{"compound": "molybdenum niobium sulfide MoNbS4", "space_group": "P-6m2, #187", "system": "neutral Mo self-interstitial, 24-atom supercell, elemental reference states", "method": "optB88-vdW", "remark": "doubtful: it includes the strain energy of another functional's geometry", "defect formation energy [eV]": 0.07}
{"compound": "PbBrI", "space_group": "P3m1, #156", "system": "2D sheet, number of layers: 3", "method": "LDA", "remark": "doubtful", "ionization energy [eV]": 6.14}
{"compound": "magnesium zinc sulfide MgZn2S3", "space_group": "R3m, #160", "system": "neutral S vacancy (next to 1 Mg and 3 Zn), 24-atom supercell, elemental reference states", "method": "PET-OMat-S+D3(BJ) (machine-learned potential)", "defect formation energy [eV]": 4.08}
{"compound": "titanium zirconium sulfide Ti2ZrS6", "space_group": "P-3m1, #164", "system": "Bi substituting for Zr, sublattice concentration 1/4", "method": "rVV10", "remark": "doubtful", "net spin moment of the cell [μB]": 0.472, "largest spin moment on one atom [μB]": 0.039}
{"compound": "α-arsenic triselenide", "system": "2D sheet, number of layers: 2", "method": "PBE+D3(BJ)", "electron affinity [eV]": 3.96}
{"compound": "hcp Au", "space_group": "P63/mmc", "system": "(0001) surface, 17.1 Å film", "method": "PBE", "density of states within about 0.2 eV of the Fermi level [states/eV per atom]": 0.323}
{"compound": "ordered PtGe0.375Si0.625", "space_group": "Cm, #8", "system": "neutral Pt on the Ge site (site 2 of 3), 32-atom simulation cell", "method": "r²SCAN", "density of states within about 0.4 eV of the Fermi level [states/eV per atom]": 0.237}
{"compound": "Na3MnCPO7", "space_group": "P21/m", "method": "PBEsol", "energy of formation [eV/atom]": -1.93}
{"compound": "TiO2", "system": "(110) film, about 10 Å thick, with Se for the outermost O", "method": "r²SCAN", "spin polarisation near the Fermi level [%]": 36.63, "largest spin moment on one atom [μB]": 0.268}
{"compound": "ordered Sn0.1Si0.4Ge0.5", "space_group": "Cm, #8", "system": "neutral Sn on the Si site (site 4 of 4), 30-atom simulation cell", "method": "PBE", "mean outward shift of the defect site's first shell of neighbours [Å]": 0.173, "largest shift of a host atom [Å]": 0.190}
{"compound": "Na2S", "space_group": "Pnma", "system": "(001) surface, 8.3 Å film", "method": "PBEsol", "ionization energy [eV]": 3.80}
{"compound": "tantalum niobium silicide Ta2NbSi6", "space_group": "C222, #21", "method": "PBEsol", "density of states within about 0.2 eV of the Fermi level [states/eV per atom]": 0.370}
{"compound": "tantalum nitride", "system": "(10-10)-oriented film, roughly 7 Å in thickness, outermost Ta sites occupied by V", "method": "r²SCAN+SOC", "work function [eV]": 3.98}
{"compound": "La4Zr2SiO12", "space_group": "R-3", "method": "MACE-MPA-0 (machine-learned potential)", "bulk modulus [GPa]": 157}
{"compound": "lead nickel iodide PbNiI4", "space_group": "C2/m, #12", "system": "2D sheet, 1 monolayer", "method": "LDA", "electron affinity [eV]": 5.25}
{"compound": "NbMo5 intermetallic", "system": "(100)-oriented film, approximately 8 Å thick, {111} in cubic notation, with rhenium replacing the outermost molybdenum", "method": "r²SCAN+SOC", "work function [eV]": 4.45}
{"compound": "monoclinic HfO2", "space_group": "P21/c", "system": "neutral O interstitial, 24-atom cell", "method": "PBEsol", "largest shift of a host atom [Å]": 0.738}
{"compound": "CuGaS2", "space_group": "Pmn21", "system": "(100) surface, 3.8 Å film", "method": "r²SCAN+D3(BJ)-ATM", "electron affinity [eV]": 3.93}
{"compound": "Ba2ZrTiO6", "space_group": "Pmm2", "method": "RPBE", "remark": "doubtful: it includes the strain energy of another functional's geometry", "energy of formation [eV/atom]": -2.98}
{"compound": "ordered Sn0.25Si0.25Ge0.5(10-10) surface", "space_group": "P6_3mc, #186", "system": "H-terminated 7.1 Å slab", "method": "BLYP", "ionization energy [eV]": 4.26}
{"compound": "yttrium scandium aluminum nitride YScAl2N4", "space_group": "P2/m, #10", "method": "PBEsol", "lattice constant a [Å]": 5.320, "lattice constant b [Å]": 3.118, "lattice constant c [Å]": 5.400}
{"compound": "MgHgSeTe(11-20) surface", "space_group": "R3m, #160", "system": "6.7-Å-thick slab", "method": "MACE-MPA-0+D3(BJ) (machine-learned potential)", "surface energy [J/m2]": 0.37}
{"compound": "hafnium tantalum carbide HfTa2C3", "space_group": "P-3m1, #164", "system": "neutral Ta vacancy (site 2 of 3), 48-atom supercell, elemental reference states", "method": "PBEsol", "defect formation energy [eV]": 4.96}
{"compound": "LiBC5", "space_group": "Amm2, #38", "system": "neutral C vacancy (site 1 of 3), 28-atom supercell, elemental reference states", "method": "PBE", "defect formation energy [eV]": 6.70}